Computed values

Within PBEsol+DMFT, Fe4CoPd3B4 in Amm2 (using the Fe4CoNi3B4 cell parameters) is found to have a calculated band gap of 0.0 eV.

Within r²SCAN, NbWAu8 in P4/m (using the NbWPd8 cell parameters) is found to have a density of states within about 0.2 eV of the Fermi level of 0.889 states/eV per atom.

Fe5Pt3 in I-4m2 (under an applied pressure of 3 GPa) was studied in PBEsol+DMFT, where its calculated band gap equals 0.0 eV.

LaMnSiN in P4/nmm (-1.2% [001] uniaxial strain) was studied in PET-OMat-S (machine-learned potential), where its energy relative to the unstrained cell equals 1.358 meV/atom and its uniaxial stress, positive in tension equals -2.349 GPa.

Within r²SCAN, TiCo4Al3 in I4/mmm (under an applied pressure of 12 GPa) is found to have a density of states within about 0.2 eV of the Fermi level of 0.453 states/eV per atom, a spin polarisation near the Fermi level of 74.53 % and a largest spin moment on one atom of 0.462 μB.

Within SOGGA, strontium hexafluorogermanate in R-3m is found to have an energy of formation of -3.1 eV/atom.

Within PBEsol+DMFT, Co4ZnGa3 in R-3m is found to have a largest lasting moment of a d shell in the paramagnet of 0.124 μB, a largest instantaneous moment of a d shell of 1.365 μB and a mass enhancement of the quasiparticles of 1.465.

Within GGA-PBEsol, Mn4Be3S6Se in R3m is found to have an energy of formation of -0.6 eV/atom.

Within GGA-PBEsol, cerium monosilicide in Pnma is found to have a density of states within about 0.2 eV of the Fermi level of 3.180 states/eV per atom, a spin polarisation near the Fermi level of 45.41 % and a largest spin moment on one atom of 0.429 μB.

C9H9ClO3 in P21 was studied in RS-DDH, where its calculated band gap equals 6.1 eV.

Within HSE06, SrNi2Ga2 in I4/mmm (remark: doubtful: it relaxed to a cell whose proportions differ from the given one's by over 8%) is found to have a density of states within about 0.2 eV of the Fermi level of 0.402 states/eV per atom.

Within r²SCAN, Mn4Co8Ge3Si in R-3m is found to have a lattice constant a of 4.001 Å, a lattice constant c of 39.23 Å, a density of 8.583 g/cm³ and a mean distance to the nearest neighbour of 2.427 Å.

Within GGA-PBEsol, Ta2W3C2N3 in Amm2 (biaxial ε∥ = -3%, (010) plane) is found to have a volume of 10 Å³/atom.

Within LDA, NbRu2Ni in P4/mmm (biaxial ε∥ = -3.6%, (100) plane) is found to have a density of states within about 0.2 eV of the Fermi level of 0.873 states/eV per atom and a mean Fermi velocity of 4.100 10⁵ m/s.

Within r²SCAN, Sc3Ti3FeBiSb in P-62c is found to have a calculated band gap of 0.0 eV.

Ni4AuAgIn6 in P2/m was studied in PET-OMat-S (machine-learned potential), where its energy of formation equals -0.1 eV/atom.

Sb2STe2 in P2/m was studied in HLE17, where its onset of strong absorption (10 per μm) equals 1.107 eV, its reflectance at 589 nm equals 60.97 %, its refractive index at 589 nm equals 5.179, its extinction coefficient at 589 nm equals 3.859, its refractive index at 193 nm equals 1.146 and its extinction coefficient at 193 nm equals 1.414.

La4PdPt3Si4 in C2 (biaxial ε∥ = +2%, (001) plane) was studied in r²SCAN, where its volume equals 23 Å³/atom.

monoclinic nickel(II) tungstate (FM configuration) was studied in GW (G0W0@r2SCAN), where its calculated band gap equals 2.7 eV. Measurements on NiWO4 (wolframite, P2/c) find a band gap of 2.97 eV.

AlGaTe2 in Cm was studied in rVV10, where its volume equals 32 Å³/atom.

Within r2SCAN+rVV10, HfSTe in R-3m (under an applied pressure of 2 GPa) is found to have a density of states within about 0.2 eV of the Fermi level of 0.171 states/eV per atom.

MgSnSb2O8 in C2/m was studied in MACE-MPA-0+D3(BJ) (machine-learned potential) (remark: without LO-TO splitting), where its top optical phonon equals 783 cm-1.

zinc-blende manganese(II) telluride (biaxial ε∥ = -0.75%, (111) plane) was studied in PBEsol+SOC, where its density of states within about 0.2 eV of the Fermi level equals 0.629 states/eV per atom, its largest spin moment on one atom equals 4.240 μB and its largest orbital moment on one atom, in size equals 0.032 μB. Experiment gives unstrained MnTe (NiAs type, P63/mmc) an ordered moment of 5 μB (for Mn).

rosiaite (lead metaantimonate) was studied in r²SCAN, where its hole mass (harmonic mean over directions) equals 0.678 m_e.